Crystal & Space group & Theory & Remark & Result \\
\hline
CeCuGe & P63/mmc & r²SCAN & - & N_5d(EF) of Ce in states/(eV·Ce atom) 0.34; N_4f(EF) of Ce in states/(eV·Ce atom) 0.35; N_3d(EF) of Cu in states/(eV·Cu atom) 0.048; N_4s(EF) of Ge in states/(eV·Ge atom) 0.003; N_4p(EF) of Ge in states/(eV·Ge atom) 0.090 \\
Rb2P2S6 & Immm & r²SCAN+rVV10 & - & bulk modulus 14 GPa \\
Cr3SeI6Br & P3m1 & r²SCAN+U+rVV10 & - & magnetization 0.31 T \\
Ta3Nb4 & I4/mmm & r²SCAN & - & bare intraband plasma frequency ħω_p 8.41 eV; minimum Drude plasma frequency over polarization directions 8.14 eV; lowest plasmon energy ħω_pl 13.67 eV; quasi-static Q_LSPR (−ε1/ε2) at 633 nm 0.20; total solar absorptance of an opaque surface 31 %; fraction of daylight transmitted by a 10-nm-thick film 31 % \\
SnCo2Sc2 & Immm & r²SCAN & - & Co quadrupolar coupling magnitude 27.8 MHz; position of the highest-frequency peak in the cobalt NQR spectrum 5.73 MHz; Sn-site Vzz 12.9 ×10²¹ V/m²; quadrupole asymmetry parameter for tin 0.90 \\
C12H16N6NiO2S2 & P-1 & r²SCAN+rVV10 & - & average Bader volume per Ni atom 8.7 Å^3; average Bader volume per C atom 9.6 Å^3; average Bader volume per O atom 16.8 Å^3; average Bader volume per N atom 15.2 Å^3; average Bader volume per H atom 5.2 Å^3; average Bader volume per S atom 30.5 Å^3 \\
SnMgAg2Se4 & I-4 & r²SCAN+rVV10 & - & electron effective mass in the ab plane 0.14 m₀; electron effective mass along [001] 0.12 m₀ \\
Sr2Fe(PO4)3 & C2/c & r²SCAN+U & - & formation energy -2.51 eV/atom \\
IrKIO6 & P312 & r²SCAN & - & average electron effective mass 7.40 m₀ \\
Al2CuTi3N & Fd-3m & r²SCAN & - & bare intraband plasma frequency ħω_p 1.62 eV; lowest plasmon energy ħω_pl 16.35 eV; total solar absorptance of an opaque surface 46 %; fraction of daylight transmitted by a 10-nm-thick film 25 %; average interband dielectric loss factor ε″ over the 800–2500 nm band 35 \\
C14H10F2N2 & P21/c & r²SCAN+rVV10 shifted to the HSE06 gap & - & direct absorption onset at α = 1 μm⁻¹ 3.07 eV; calculated offset of the absorption onset above the band gap 0.00 eV; direct absorption onset at α = 10 μm⁻¹ 3.12 eV; direct absorption coefficient at 589 nm 0.00 per μm; ideal solar conversion efficiency of a 0.5 micron thick PV cell without phonon-assisted absorption 3.8 % \\
InIr4La & F-43m & r²SCAN & - & density of electronic states at εF 1.14 per eV per atom \\
Ni4TiSc3 & P4/mmm & r²SCAN & - & bare intraband plasma frequency ħω_p 4.84 eV; minimum Drude plasma frequency over polarization directions 3.00 eV; lowest plasmon energy ħω_pl 14.28 eV; total solar absorptance of an opaque surface 42 %; fraction of daylight transmitted by a 10-nm-thick film 43 %; width of the hyperbolic frequency range 0.00 eV \\
Sr5YSe6 & C2/m & r²SCAN+rVV10 & metallic, and in good metals electrons carry most of the heat & Pugh's ratio B/G 1.53; longitudinal sound velocity vL 4.52 km/s; speed of sound (transverse waves) 2.67 km/s; average acoustic velocity 2.96 km/s; ΘD 287 K; minimum lattice thermal conductivity 0.58 W m-1 K-1 \\
Tl3ScCr2Se6 & C2/m & r²SCAN & - & density of electronic states at εF 0.039 per eV per atom \\
AlCoSc & Amm2 & r²SCAN & - & density 4.66 g cm⁻³ \\